Simulation summary

## W self-diffusion along the coincidence interface of W(001) with TiN(001), 8:9 coincidence cell, rotation angle 45°, TiN strained by -0.2% and -0.2%
RPBE results
remark: the same calculation in r2SCAN missed its lab check; an idealized interface; may depend on the cell's width
migration barrier of the W self-interstitial (along [010]): 2.55 eV
migration barrier of the W self-interstitial (along [-100]): 2.55 eV